Calculated properties

crystal & symmetry & system & functional & remark & result \\
\hline
Al₄GaInN₆ & Cm & -2.25% uniaxial strain along [010] & PBEsol & - & total energy per atom referenced to zero strain 5.241 meV per atom; uniaxial stress (tension positive) -6.516 GPa \\
stannite CdCu₂SiTe₄ & - & +1.6% uniaxial strain along [110] & PET-OMAD-S (machine-learned potential) & - & total energy per atom referenced to zero strain 1.162 meV per atom; uniaxial stress (tension positive) 0.879 GPa \\
anatase TiO2 & I41/amd & -0.5% biaxial strain in the (110) plane & PBEsol & - & total energy per atom referenced to zero strain 0.445 meV per atom; average in-plane stress (tensile positive) -1.084 GPa \\
InAl₅N₄As₂ & Cm & +2.4% uniaxial strain along [001] & PET-MAD-S 1.6 (machine-learned potential) & - & total energy per atom referenced to zero strain 3.640 meV per atom; uniaxial stress (tension positive) 3.284 GPa \\
Co₆MgP₄ & P6̄m2 & +2% uniaxial strain along [0001] & PET-OMAD-S (machine-learned potential) & - & total energy per atom referenced to zero strain 2.941 meV per atom; uniaxial stress (tension positive) 4.192 GPa \\
FeKSe₂ & C2/c & -3% biaxial strain in the (001) plane & PET-OMat-S (machine-learned potential) & not the ground state & total energy per atom referenced to zero strain 4.837 meV per atom; average in-plane stress (tensile positive) -1.025 GPa \\
ordered Ge₀.₅Si₀.₅S₂ & I4̄ & +1.2% uniaxial strain along [110] & RPBE & - & total energy per atom referenced to zero strain 0.096 meV per atom; uniaxial stress (tension positive) 0.275 GPa \\
Cu₃Ni₂ & C2/m & -0.75% biaxial strain in the (100) plane & PET-MAD-S 1.6 (machine-learned potential) & - & total energy per atom referenced to zero strain 1.196 meV per atom; average in-plane stress (tensile positive) -2.330 GPa \\
Pt₃NiSi₄ & Pm & +3% biaxial strain in the (100) plane, other dimensions held & PBE & doubtful & total energy per atom referenced to zero strain 29.04 meV per atom \\
Rb2KAsF6 & Fm-3m & +1.5% shear strain between [001] and [110] & r2SCAN & - & total energy per atom referenced to zero strain 0.101 meV per atom; τ 0.104 GPa \\
MnSe & R-3m & -1.5% biaxial strain in the (0001) plane & PET-OMat-S (machine-learned potential) & - & total energy per atom referenced to zero strain 2.660 meV per atom; average in-plane stress (tensile positive) -1.415 GPa \\
GaScO₃ & R32 & -1% biaxial strain in the (0001) plane & PBE & - & total energy per atom referenced to zero strain 2.710 meV per atom; average in-plane stress (tensile positive) -3.704 GPa \\